Simulation summary

formula; space group; functional; result
Sr2ScPd3Sb4; P-4m2; DFT (r2SCAN); "interband ε2 (3 eV) 11; interband ε2 (5 eV) 7.1"
Zr2TaGa2; P4/mbm; DFT (r2SCAN); resistivity times mean free path along worst axis 19.1 ×10⁻¹⁶ Ω m²